{"formula": "half-Heusler LaPdBi", "xc": "optB86b-vdW", "bulk modulus [GPa]": 76}
{"formula": "Cs₂Cd₃Te₄", "sg": "Ibam", "xc": "SCAN", "formation energy [eV/atom]": -0.82}